GGA-PBEsol run on MgHg4Te5 (Cm), Sb substituting for Te (site 5 of 5), 1 in 15 (remark: doubtful) finished: energy of substitution = 1.09 eV
HISS run on YCo2P2 (No. 164), bismuth substitutional on phosphorus (Bi_P), substituted fraction x = 1/12 finished: D(E) averaged from about 0.4 eV below to about 0.4 eV above EF = 0.377 states/eV per atom
r²SCAN run on Zr6RuBi2 (P31m), neutral Ru-on-Bi antisite, 27-atom cell finished: average outward displacement of the defect's nearest neighbors = -0.114 Å, greatest distance moved by any host atom = 0.273 Å
r²SCAN run on Ca2Pt4CuGe3 (No. 115), neutral germanium monovacancy (V_Ge) (5-fold site), periodic cell with 30 atoms finished: D(E) averaged from about 0.4 eV below to about 0.4 eV above EF = 0.457 states/eV per atom
HSE06 run on RbSrSb (P4/nmm), (100) surface, 14.0 Å film finished: calculated electronic band gap = 1.28 eV
r²SCAN+D3(BJ)-ATM+SOC run on Hf5Ti2C7 (No. 12), neutral hafnium monovacancy (V_Hf) (site 1 of 3), periodic cell with 42 atoms finished: D(E) averaged from about 0.4 eV below to about 0.4 eV above EF = 0.245 states/eV per atom
LDA run on Rb4Hg2O (No. 12), (110) facet, thickness t = 8.2 Å finished: E_vac − EF = 2.17 eV
HISS+SOC run on VHfTaC3 (No. 107), (100) facet, thickness t = 7.8 Å finished: E_vac − EF = 3.89 eV
HSE06 run on BeZnS2 (No. 8), (11-20) facet, thickness t = 3.6 Å finished: average distance from each atom to its closest neighbor = 2.070 Å, extent of the slab's atomic coordinates along the surface normal = 2.315 Å, shortest interatomic distance d_min = 2.001 Å
LDA run on Sr2CaP4 (No. 43), (010) facet, thickness t = 4.3 Å finished: E_vac − E_CBM = 2.11 eV
GGA-PBEsol run on KCuTe (No. 187), (11-20) facet, thickness t = 15.4 Å finished: E_vac − E_CBM = 2.68 eV
HSE06 run on Sr6SSe3Te2 (No. 12) finished: average distance d_avg from Sr to the 6 nearest atoms = 3.192 Å